HSE06-D3(BJ)//r²SCAN+rVV10 run on α-cristobalite SiO₂(101) terminated by 4.9 non-geminal single silanol groups per nm², reaction O-Cu(hfac)* + H2 → O-CuH* + Hhfac (co-reactant's ligand exchange; following O-H* + Cu(hfac)2 → O-Cu(hfac)* + Hhfac; the grafted Cu is bonded to one O of the surface), surface cell area 1.63 nm² (remark: r2SCAN+rVV10 missed its lab check on barriers) finished: activation barrier (from the adsorbed state) = 1.11 eV, transition-state energy (relative to the separated reactants) = 0.91 eV, reverse barrier (from the adsorbed products) = 0.05 eV, overall barrier (largest rise from any state to a later one, desorption included) = 1.57 eV